DFT results

crystal	system	theory	nearest-neighbour distance from the molecule's Cl to surface Mo [Å]	nearest-neighbour distance from the molecule's Hf to surface Mo [Å]	Hf height of the precursor above the pristine layer's top heavy atom [Å]	Q<sub>Bader</sub>(adsorbate) [e]
clean Mo(110)	HfCl4 adsorbed on a full inhibitor layer of aniline (bound by aniline → C6H6N* + ½ H2; 2.6 per nm²), less one molecule per cell,, 1.54 nm² periodic slab model	r²SCAN+rVV10	2.54	2.64	0.1	-0.86